A Ga atom (neighbours O at 1.83, 1.84, 1.85 and 1.87 Å; nearest metal Ga at 3.06 Å; 4.98 Å from the defect) at an O vacancy holding one H (charge 0; as H on metal; the missing O was bonded to 2 Ga and 1 Zn; nearest metals Zn at 1.8 Å, Ga at 1.9 Å, Ga at 2.1 Å, Zn at 3.4 Å and Ga at 3.5 Å) in amorphous GaZnO_x (Ga/Zn = 1/1) was studied in HSE06 on r2SCAN geometries (remark: not checked against measurements; a learned potential made the glass; this method's Ga and In couplings were 30 to 70% too small in two measured radicals; the isotropic part lacks core polarization; this form is never the stable one in HSE06), where its ⁶⁹Ga isotropic hyperfine coupling constant equals 59.2 MHz, its gallium-69 principal hyperfine value of least magnitude equals 56.7 MHz, its ⁶⁹Ga HFC tensor principal value of intermediate magnitude equals 57.1 MHz and its largest-magnitude principal value of the ⁶⁹Ga hyperfine tensor equals 63.8 MHz.
A Ga atom (neighbours O at 1.83, 1.86, 1.88 and 1.89 Å; nearest metal Ga at 2.85 Å; 1.79 Å from the defect) at an O vacancy (charge +1; the missing O was bonded to 3 Ga; nearest metals Ga at 1.8 Å, Ga at 1.8 Å, Ga at 1.9 Å, Ga at 3.4 Å and Ga at 3.5 Å) in amorphous-phase Ga2O3 was studied in r²SCAN (remark: not checked against measurements; a learned potential made the glass; this method's Ga and In couplings were 30 to 70% too small in two measured radicals; the isotropic part lacks core polarization; this form is never the stable one in HSE06), where its ⁶⁹Ga isotropic hyperfine coupling constant equals 41.3 MHz, its gallium-69 principal hyperfine value of least magnitude equals 33.5 MHz, its ⁶⁹Ga HFC tensor principal value of intermediate magnitude equals 36.0 MHz and its largest-magnitude principal value of the ⁶⁹Ga hyperfine tensor equals 54.5 MHz.